Computed values

At the GFN1-xTB (tight binding) level, ordered Ge0.2Si0.8C in No. 8 (at 4 GPa) shows a hole effective mass (harmonic mean over directions) of 0.703 m_e.
At the PBEsol level, HfGeO4 (hafnium germanate) in No. 115 (remark: doubtful) shows a hole effective mass (harmonic mean over directions) of 1.595 m_e.
At the r²SCAN level, MgZnO2 in Cm (+2.4% uniaxial strain along [010], other dimensions held) (remark: doubtful) shows a hole effective mass (harmonic mean over directions) of 1.045 m_e.
At the r2SCAN+rVV10 level, Al2 Ba1 Hf1 O6 in No. 123 shows a hole effective mass (harmonic mean over directions) of 2.056 m_e.
According to PBE+D3(BJ), InGaSeTe in P3m1 has a hole effective mass (harmonic mean over directions) of 0.120 m_e.
At the MS2 level, Ge1 O8 Si2 Zr1 in No. 5 (remark: doubtful) shows a hole effective mass (harmonic mean over directions) of 3.300 m_e.
According to PBEsol, Ga1 In2 P3 in No. 156 (+1.5% uniaxial strain along [0001], other dimensions held) has a hole effective mass (harmonic mean over directions) of 0.124 m_e, a strain-induced change in total energy of 2.292 meV per atom and a tension-positive uniaxial stress of 2.054 GPa.
At the PBE+D3 level, cubic caesium lead chloride in No. 221 shows a hole effective mass (harmonic mean over directions) of 0.178 m_e.
At the revPBE level, B6 N1 Sb5 in No. 157 shows a hole effective mass (harmonic mean over directions) of 0.323 m_e.
According to PBE, Cd2 S1 Se2 Zn1 in No. 119 has a hole effective mass (harmonic mean over directions) of 0.206 m_e, a G_VRH of 19.19 GPa, an aggregate Young's modulus Y (VRH) of 51.18 GPa, an elastic tensor component C11 of 81.81 GPa and an elastic tensor component C12 of 27.10 GPa.
According to r²SCAN, Bi1 O6 Sr2 Ta1 in No. 25 has a hole effective mass (harmonic mean over directions) of 1.176 m_e.
At the PBE+D3 level, Al3 As2 P1 in No. 44 shows a hole effective mass (harmonic mean over directions) of 0.273 m_e, a G_VRH of 42.68 GPa, an aggregate Young's modulus Y (VRH) of 107.7 GPa, a Poisson's ratio (Hill) of 0.262 and an empirical Vickers hardness estimate of 6.444 GPa.